Calculated properties

crystal & system & functional & remark & result \\
\hline
gas-phase reaction Ni(MeCp)2 + NH3 → Ni(MeCp)(NH2) + MeCpH & - & transition-state theory on r²SCAN-D4//PBE0-D3(BJ) & not checked against measurements; the saddle lies below the separated products; the barrier from the reactants' complex may be much higher & log10(k_obs/s⁻¹) under pseudo-first-order conditions, 100 Pa co-reactant, 200 °C -11.4; log10(k_obs/s⁻¹) under pseudo-first-order conditions, 100 Pa co-reactant, 300 °C -9.0; log10(k_obs/s⁻¹) under pseudo-first-order conditions, 100 Pa co-reactant, 400 °C -7.3 \\
gas-phase reaction Co(MeCp)2 + NH3 → Co(MeCp)(NH2) + MeCpH & - & transition-state theory on ωB97M(2)//PBE0-D3(BJ) & not checked against measurements; the saddle lies below the separated products; far from the other functionals; a ground state's spin is unsure; the products need a change of spin; the barrier from the reactants' complex may be much higher & log10(k_obs/s⁻¹) under pseudo-first-order conditions, 100 Pa co-reactant, 200 °C -18.5; log10(k_obs/s⁻¹) under pseudo-first-order conditions, 100 Pa co-reactant, 300 °C -13.7; log10(k_obs/s⁻¹) under pseudo-first-order conditions, 100 Pa co-reactant, 400 °C -11.3 \\
gas-phase reaction Ru(Me-amd)2 + H2O → Ru(OH)(Me-amd) + HMe-amd & Me-amd: N,N'-dimethylacetamidinato & transition-state theory on ωB97M(2)//PBE0-D3(BJ) & not checked against measurements; the saddle lies below the separated products; the barrier from the reactants' complex may be much higher & log10(k_obs/s⁻¹) under pseudo-first-order conditions, 100 Pa co-reactant, 200 °C -5.6; log10(k_obs/s⁻¹) under pseudo-first-order conditions, 100 Pa co-reactant, 300 °C -3.0; log10(k_obs/s⁻¹) under pseudo-first-order conditions, 100 Pa co-reactant, 400 °C -1.1 \\
gas-phase reaction POCl3 + NH3 → POCl2(NH2) + HCl & - & transition-state theory on ωB97M-V//PBE0-D3(BJ) & not checked against measurements; the barrier from the reactants' complex may be much higher & log10(k_obs/s⁻¹) under pseudo-first-order conditions, 100 Pa co-reactant, 200 °C -8.6; log10(k_obs/s⁻¹) under pseudo-first-order conditions, 100 Pa co-reactant, 300 °C -6.6; log10(k_obs/s⁻¹) under pseudo-first-order conditions, 100 Pa co-reactant, 400 °C -5.2 \\
the gas-phase reaction SiPh(OMe)3 + H2O → Si(OH)(OMe)3 + C6H6 & - & transition-state theory on ωB97M-V//PBE0-D3(BJ) & not checked against measurements; the barrier from the reactants' complex may be much higher & log10(k_obs/s⁻¹) under pseudo-first-order conditions, 100 Pa co-reactant, 200 °C -15.4; log10(k_obs/s⁻¹) under pseudo-first-order conditions, 100 Pa co-reactant, 300 °C -12.4; log10(k_obs/s⁻¹) under pseudo-first-order conditions, 100 Pa co-reactant, 400 °C -10.3 \\
the gas-phase reaction Si(OEt)4 + H2O → Si(OH)(OEt)3 + EtOH & - & transition-state theory on r²SCAN-D4//PBE0-D3(BJ) & not checked against measurements; the barrier from the reactants' complex may be much higher & log10(k_obs/s⁻¹) under pseudo-first-order conditions, 100 Pa co-reactant, 200 °C -7.0; log10(k_obs/s⁻¹) under pseudo-first-order conditions, 100 Pa co-reactant, 300 °C -5.4; log10(k_obs/s⁻¹) under pseudo-first-order conditions, 100 Pa co-reactant, 400 °C -4.3 \\
the gas-phase reaction IrCl(CO)2 + H2 → IrH(CO)2 + HCl & - & transition-state theory on ωB97M-V//PBE0-D3(BJ) & not checked against measurements; the saddle lies below the separated products; oxidative addition wasn't searched & log10(k_obs/s⁻¹) under pseudo-first-order conditions, 100 Pa co-reactant, 200 °C -2.5; log10(k_obs/s⁻¹) under pseudo-first-order conditions, 100 Pa co-reactant, 300 °C -0.6; log10(k_obs/s⁻¹) under pseudo-first-order conditions, 100 Pa co-reactant, 400 °C 0.7 \\
gas-phase reaction Rh(C5Me5)(cod) + H2 → RhH(cod) + C5Me5H & cod: 1,5-cyclooctadiene & transition-state theory on PBE0-D3(BJ) & not checked against measurements; the saddle lies below the separated products; oxidative addition wasn't searched & log10(k_obs/s⁻¹) under pseudo-first-order conditions, 100 Pa co-reactant, 200 °C -14.3; log10(k_obs/s⁻¹) under pseudo-first-order conditions, 100 Pa co-reactant, 300 °C -11.2; log10(k_obs/s⁻¹) under pseudo-first-order conditions, 100 Pa co-reactant, 400 °C -9.1 \\
gas-phase reaction Hf(MeCp)2Me(OMe) + H2O → Hf(MeCp)2(OH)(OMe) + CH4 & - & transition-state theory on ωB97M(2)//PBE0-D3(BJ) & not checked against measurements; the barrier from the reactants' complex may be much higher & log10(k_obs/s⁻¹) under pseudo-first-order conditions, 100 Pa co-reactant, 200 °C -4.8; log10(k_obs/s⁻¹) under pseudo-first-order conditions, 100 Pa co-reactant, 300 °C -3.6; log10(k_obs/s⁻¹) under pseudo-first-order conditions, 100 Pa co-reactant, 400 °C -2.8 \\
gas-phase reaction Al(iBu)3 + NH3 → Al(iBu)2(NH2) + isobutane & - & transition-state theory on ωB97M(2)//PBE0-D3(BJ) & not checked against measurements; the barrier from the reactants' complex may be much higher & log10(k_obs/s⁻¹) under pseudo-first-order conditions, 100 Pa co-reactant, 200 °C -0.4; log10(k_obs/s⁻¹) under pseudo-first-order conditions, 100 Pa co-reactant, 300 °C 0.2; log10(k_obs/s⁻¹) under pseudo-first-order conditions, 100 Pa co-reactant, 400 °C 0.6 \\
the gas-phase reaction GaBr3 + HF → GaFBr2 + HBr & - & transition-state theory on PBE0-D3(BJ) & not checked against measurements; the saddle lies below the separated products; the barrier from the reactants' complex may be much higher & log10(k_obs/s⁻¹) under pseudo-first-order conditions, 100 Pa co-reactant, 200 °C 0.8; log10(k_obs/s⁻¹) under pseudo-first-order conditions, 100 Pa co-reactant, 300 °C 1.2; log10(k_obs/s⁻¹) under pseudo-first-order conditions, 100 Pa co-reactant, 400 °C 1.5 \\
gas-phase reaction Ta(NtBu)(NMe2)3 + HF → Ta(NtBu)F(NMe2)2 + HNMe2 & - & transition-state theory on PBE0-D3(BJ) & not checked against measurements; the reactants first form a complex; the barrier from the reactants' complex may be much higher & log10(k_obs/s⁻¹) under pseudo-first-order conditions, 100 Pa co-reactant, 200 °C 6.1; log10(k_obs/s⁻¹) under pseudo-first-order conditions, 100 Pa co-reactant, 300 °C 5.5; log10(k_obs/s⁻¹) under pseudo-first-order conditions, 100 Pa co-reactant, 400 °C 5.1 \\
gas-phase reaction NbMe5 + H2O → NbMe4(OH) + CH4 & - & transition-state theory on CCSD(T)//PBE0-D3(BJ) & not checked against measurements; the barrier from the reactants' complex may be much higher & log10(k_obs/s⁻¹) under pseudo-first-order conditions, 100 Pa co-reactant, 200 °C -0.5; log10(k_obs/s⁻¹) under pseudo-first-order conditions, 100 Pa co-reactant, 300 °C 0.0; log10(k_obs/s⁻¹) under pseudo-first-order conditions, 100 Pa co-reactant, 400 °C 0.4 \\
gas-phase reaction Hf(NMe2)4 + H2O → Hf(NMe2)3(OH) + HNMe2 & - & transition-state theory on ωB97M(2)//PBE0-D3(BJ) & not checked against measurements; the reactants first form a complex; the barrier from the reactants' complex may be much higher & log10(k_obs/s⁻¹) under pseudo-first-order conditions, 100 Pa co-reactant, 200 °C 4.3; log10(k_obs/s⁻¹) under pseudo-first-order conditions, 100 Pa co-reactant, 300 °C 3.9; log10(k_obs/s⁻¹) under pseudo-first-order conditions, 100 Pa co-reactant, 400 °C 3.7 \\
gas-phase reaction HfBr4 + H2S → HfBr3(SH) + HBr & - & transition-state theory on ωB97M-V//PBE0-D3(BJ) & not checked against measurements; the barrier from the reactants' complex may be much higher & log10(k_obs/s⁻¹) under pseudo-first-order conditions, 100 Pa co-reactant, 200 °C -4.7; log10(k_obs/s⁻¹) under pseudo-first-order conditions, 100 Pa co-reactant, 300 °C -3.3; log10(k_obs/s⁻¹) under pseudo-first-order conditions, 100 Pa co-reactant, 400 °C -2.3 \\
gas-phase reaction W(NEt2)6 + H2O → W(NEt2)5(OH) + HNEt2 & - & transition-state theory on PBE0-D3(BJ) & not checked against measurements; the barrier from the reactants' complex may be much higher & log10(k_obs/s⁻¹) under pseudo-first-order conditions, 100 Pa co-reactant, 200 °C -24.4; log10(k_obs/s⁻¹) under pseudo-first-order conditions, 100 Pa co-reactant, 300 °C -19.8; log10(k_obs/s⁻¹) under pseudo-first-order conditions, 100 Pa co-reactant, 400 °C -16.6 \\
the gas-phase reaction Co(MeCp)(CO)2 + H2 → CoH(CO)2 + MeCpH & - & transition-state theory on r²SCAN-D4//PBE0-D3(BJ) & not checked against measurements; the saddle lies below the separated products; a ground state's spin is unsure; the products need a change of spin; oxidative addition wasn't searched & log10(k_obs/s⁻¹) under pseudo-first-order conditions, 100 Pa co-reactant, 200 °C -17.4; log10(k_obs/s⁻¹) under pseudo-first-order conditions, 100 Pa co-reactant, 300 °C -13.6; log10(k_obs/s⁻¹) under pseudo-first-order conditions, 100 Pa co-reactant, 400 °C -11.0 \\
the gas-phase reaction Ba(dmap)2 + H2O → Ba(OH)(dmap) + Hdmap & dmap: 1-dimethylamino-2-propoxo & transition-state theory on r²SCAN-D4//PBE0-D3(BJ) & not checked against measurements; the saddle lies below the separated products; the reactants first form a complex; the barrier from the reactants' complex may be much higher & log10(k_obs/s⁻¹) under pseudo-first-order conditions, 100 Pa co-reactant, 200 °C 5.7; log10(k_obs/s⁻¹) under pseudo-first-order conditions, 100 Pa co-reactant, 300 °C 6.5 \\
gas-phase reaction TeI2 + NH3 → TeI(NH2) + HI & - & transition-state theory on PBE0-D3(BJ)//ωB97M-V & not checked against measurements; the saddle lies below the separated products; the barrier from the reactants' complex may be much higher & log10(k_obs/s⁻¹) under pseudo-first-order conditions, 100 Pa co-reactant, 200 °C -4.9; log10(k_obs/s⁻¹) under pseudo-first-order conditions, 100 Pa co-reactant, 300 °C -3.7; log10(k_obs/s⁻¹) under pseudo-first-order conditions, 100 Pa co-reactant, 400 °C -2.8 \\
gas-phase reaction Ti(OMe)4 + H2S → Ti(OMe)3(SH) + MeOH & - & transition-state theory on ωB97M(2)//PBE0-D3(BJ) & not checked against measurements; the saddle lies below the separated products; the barrier from the reactants' complex may be much higher & log10(k_obs/s⁻¹) under pseudo-first-order conditions, 100 Pa co-reactant, 200 °C -1.4; log10(k_obs/s⁻¹) under pseudo-first-order conditions, 100 Pa co-reactant, 300 °C -0.7; log10(k_obs/s⁻¹) under pseudo-first-order conditions, 100 Pa co-reactant, 400 °C -0.2 \\
gas-phase reaction TaCl5 + SiH4 → TaHCl4 + SiH3Cl & - & transition-state theory on CCSD(T)//PBE0-D3(BJ) & not checked against measurements & log10(k_obs/s⁻¹) under pseudo-first-order conditions, 100 Pa co-reactant, 200 °C -5.6; log10(k_obs/s⁻¹) under pseudo-first-order conditions, 100 Pa co-reactant, 300 °C -4.1; log10(k_obs/s⁻¹) under pseudo-first-order conditions, 100 Pa co-reactant, 400 °C -3.0 \\
gas-phase reaction Rh(MeCp)(chd) + NH3 → Rh(NH2)(chd) + MeCpH & chd: 1,3-cyclohexadiene & transition-state theory on PBE0-D3(BJ) & not checked against measurements; the saddle lies below the separated products; the barrier from the reactants' complex may be much higher & log10(k_obs/s⁻¹) under pseudo-first-order conditions, 100 Pa co-reactant, 200 °C -14.5; log10(k_obs/s⁻¹) under pseudo-first-order conditions, 100 Pa co-reactant, 300 °C -11.6; log10(k_obs/s⁻¹) under pseudo-first-order conditions, 100 Pa co-reactant, 400 °C -9.5 \\
gas-phase reaction Hf(NEt2)4 + HF → HfF(NEt2)3 + HNEt2 & - & transition-state theory on PBE0-D3(BJ) & not checked against measurements; the reactants first form a complex; the barrier from the reactants' complex may be much higher & log10(k_obs/s⁻¹) under pseudo-first-order conditions, 100 Pa co-reactant, 200 °C 6.5; log10(k_obs/s⁻¹) under pseudo-first-order conditions, 100 Pa co-reactant, 300 °C 5.7; log10(k_obs/s⁻¹) under pseudo-first-order conditions, 100 Pa co-reactant, 400 °C 5.2 \\
gas-phase reaction Ta(NMe2)5 + H2S → Ta(NMe2)4(SH) + HNMe2 & - & transition-state theory on ωB97M-V//PBE0-D3(BJ) & not checked against measurements; the barrier from the reactants' complex may be much higher & log10(k_obs/s⁻¹) under pseudo-first-order conditions, 100 Pa co-reactant, 200 °C -0.4; log10(k_obs/s⁻¹) under pseudo-first-order conditions, 100 Pa co-reactant, 300 °C 0.0; log10(k_obs/s⁻¹) under pseudo-first-order conditions, 100 Pa co-reactant, 400 °C 0.3 \\
gas-phase reaction In(NEt2)3 + H2O → In(NEt2)2(OH) + HNEt2 & - & transition-state theory on r²SCAN-D4//PBE0-D3(BJ) & not checked against measurements; the saddle lies below the separated products; the reactants first form a complex; the barrier from the reactants' complex may be much higher & log10(k_obs/s⁻¹) under pseudo-first-order conditions, 100 Pa co-reactant, 400 °C 6.3 \\
gas-phase reaction Rh(iPr-amd)(cod) + H2 → RhH(cod) + HiPr-amd & cod: 1,5-cyclooctadiene, iPr-amd: N,N'-diisopropylacetamidinato & transition-state theory on ωB97M-V//PBE0-D3(BJ) & not checked against measurements; the saddle lies below the separated products; oxidative addition wasn't searched & log10(k_obs/s⁻¹) under pseudo-first-order conditions, 100 Pa co-reactant, 200 °C -4.9; log10(k_obs/s⁻¹) under pseudo-first-order conditions, 100 Pa co-reactant, 300 °C -3.4; log10(k_obs/s⁻¹) under pseudo-first-order conditions, 100 Pa co-reactant, 400 °C -2.4 \\
gas-phase reaction Zn(OMe)2 + HF → ZnF(OMe) + MeOH & - & transition-state theory on PBE0-D3(BJ) & not checked against measurements; the saddle lies below the separated products; the reactants first form a complex; the barrier from the reactants' complex may be much higher; at the collision or kT/h limit & log10(k_obs/s⁻¹) under pseudo-first-order conditions, 100 Pa co-reactant, 300 °C 6.9 \\
gas-phase reaction SiMe(OMe)3 + H2O → SiMe(OH)(OMe)2 + MeOH & - & transition-state theory on ωB97M(2)//PBE0-D3(BJ) & not checked against measurements; the barrier from the reactants' complex may be much higher & log10(k_obs/s⁻¹) under pseudo-first-order conditions, 100 Pa co-reactant, 200 °C -9.8; log10(k_obs/s⁻¹) under pseudo-first-order conditions, 100 Pa co-reactant, 300 °C -7.8; log10(k_obs/s⁻¹) under pseudo-first-order conditions, 100 Pa co-reactant, 400 °C -6.4 \\
gas-phase reaction Ir(iPr-amd)(CO)2 + NH3 → Ir(NH2)(CO)2 + HiPr-amd & iPr-amd: N,N'-diisopropylacetamidinato & transition-state theory on r²SCAN-D4//PBE0-D3(BJ) & not checked against measurements; the saddle lies below the separated products; the barrier from the reactants' complex may be much higher & log10(k_obs/s⁻¹) under pseudo-first-order conditions, 100 Pa co-reactant, 200 °C -4.8; log10(k_obs/s⁻¹) under pseudo-first-order conditions, 100 Pa co-reactant, 300 °C -2.4; log10(k_obs/s⁻¹) under pseudo-first-order conditions, 100 Pa co-reactant, 400 °C -0.7 \\
gas-phase reaction Bi(NEtMe)3 + NH3 → Bi(NH2)(NEtMe)2 + HNEtMe & - & transition-state theory on ωB97M(2)//PBE0-D3(BJ) & not checked against measurements; the barrier from the reactants' complex may be much higher & log10(k_obs/s⁻¹) under pseudo-first-order conditions, 100 Pa co-reactant, 200 °C -4.9; log10(k_obs/s⁻¹) under pseudo-first-order conditions, 100 Pa co-reactant, 300 °C -3.6; log10(k_obs/s⁻¹) under pseudo-first-order conditions, 100 Pa co-reactant, 400 °C -2.7 \\
the gas-phase reaction Zr(OtBu)4 + HF → ZrF(OtBu)3 + tBuOH & - & transition-state theory on ωB97M-V//PBE0-D3(BJ) & not checked against measurements; the saddle lies below the separated products; the reactants first form a complex; the barrier from the reactants' complex may be much higher & log10(k_obs/s⁻¹) under pseudo-first-order conditions, 100 Pa co-reactant, 200 °C 5.8; log10(k_obs/s⁻¹) under pseudo-first-order conditions, 100 Pa co-reactant, 300 °C 4.9; log10(k_obs/s⁻¹) under pseudo-first-order conditions, 100 Pa co-reactant, 400 °C 4.3 \\
gas-phase reaction AlBr3 + H2O → AlBr2(OH) + HBr & - & transition-state theory on ωB97M(2)//PBE0-D3(BJ) & not checked against measurements; the saddle lies below the separated products; the reactants first form a complex; the barrier from the reactants' complex may be much higher & log10(k_obs/s⁻¹) under pseudo-first-order conditions, 100 Pa co-reactant, 200 °C 4.3; log10(k_obs/s⁻¹) under pseudo-first-order conditions, 100 Pa co-reactant, 300 °C 4.2; log10(k_obs/s⁻¹) under pseudo-first-order conditions, 100 Pa co-reactant, 400 °C 4.2 \\